FeHf3Sc3Te2 (space group Amm2); MACE-MPA-0 (machine-learned potential); bulk elastic modulus 76 GPa
Ru2TaTi(110) (space group P4/mmm), film 8.7 angstroms in thickness; r2SCAN; electron work function 4.64 eV
ordered PbSe0.5Te0.5(110) (space group P4mm), film 12.7 angstroms in thickness; PET-MAD-S 1.6 (machine-learned potential); surface energy per unit area 0.15 J/m^2
4H-Ag(0001) (space group P6_3/mmc), film 16.7 angstroms in thickness; RPBE; calculated band gap Eg 0.00 eV [experiment: bulk Ag (Fm-3m): band gap 0 eV (a metal, no gap)]
Li (space group R-3m); PW91; calculated band gap Eg 0.00 eV [experiment: Li (bcc, Im-3m): band gap 0 eV (a metal, no gap)]
BrPZn2 (space group R3m), neutral Zn vacancy (V_Zn) (3-fold site), 28-atom supercell; PBE+D3 (remark: doubtful); total spin moment per cell 0.110 Bohr magnetons; maximum spin magnetic moment on a single atom 0.023 Bohr magnetons
NiSi (space group Pmmn); MACE-MPA-0 (machine-learned potential) (remark: doubtful: it relaxed to a cell whose proportions differ from the given one's by over 8%); heat of formation -0.46 eV/atom [experiment: NiSi (Pnma): formation enthalpy -89.6 kJ/mol (298 K)]
wurtzite InSb(11-20), film 4.7 angstroms in thickness; PBE; ionisation energy 4.99 eV [experiment: InSb (F-43m): ionisation energy 4.9 eV]